Computed values

- bare Mo(110) surface, surface Mo atom (bonded to 10 Mo, and to N of the adsorbate; 0.1 Å above the adsorbate-free surface's top heavy atom) beside reacted N2O (split into N2 (on Mo) and O (on Mo)), surface coverage 0.89 nm⁻²: PBEsol ΔSCF on r2SCAN+rVV10 geometries (remark: other products may be lower) Mo 3d5/2 core-level binding energy relative to EF (calibrated against one experimental peak) 227.89 eV, XPS chemical shift of Mo 3d5/2 from the substrate component 0.00 eV